According to DFT-HSE06, Mg2SSe [P-4m2] ([001] axis strained by +2.4%, remaining dimensions unchanged) has a theoretical band gap Eg of 3.73 eV.

At the HISS level, Mg3AuCu2 [P-3m1] shows a theoretical band gap Eg of 0.00 eV.

At the rev-vdW-DF2 level, Ba2CuPdSn6 [Amm2] shows a theoretical band gap Eg of 0.00 eV.

At the DFT-HSE06 level, TiTa4 [R-3m] (under biaxial strain of -1.2% in the (0001) plane) shows a theoretical band gap Eg of 0.00 eV.

According to DFT-HSE06, Al3GaSb2Bi2 [Fmm2] has a theoretical band gap Eg of 0.75 eV.

At the DFT (LDA) level, CaMo2O5 [P2_1/m] shows a theoretical band gap Eg of 0.00 eV.

According to mBEEF, LaAu [Cmcm] (on the lattice of LaNi) has a theoretical band gap Eg of 0.00 eV.

According to N12, Bi2VSbO8 [I-4] has a theoretical band gap Eg of 2.34 eV.